First-principles data

Ge<sub>2</sub>Se<sub>3</sub> (R-3m) by r²SCAN+rVV10 → formation energy -0.20 eV per atom
ScZrRuCo (F-43m) by hybrid DFT (HSE06) (remark: doubtful: a missing or small moment may come from starting with too little spin, or none) → formation energy -0.52 eV per atom
ZnSb<sub>2</sub> (Pna2<sub>1</sub>) by PBEsol+D3(BJ) (remark: doubtful: it includes the strain energy of another functional's geometry) → formation energy 0.14 eV per atom
WTiS<sub>2</sub>Se<sub>2</sub> (R3m) by rev-vdW-DF2 (remark: doubtful: it includes the strain energy of another functional's geometry) → formation energy -0.95 eV per atom